First-principles data

| formula | space group | theory | formation energy [eV per atom] |
|---|---|---|---|
| BaAl$_{2}$PbO$_{6}$ | R$\bar{3}$, no. 148 | N12 | -2.28 |
| SrAuNi$_{4}$ | P$\bar{6}$m2, no. 187 | DFT-r2SCAN | -0.08 |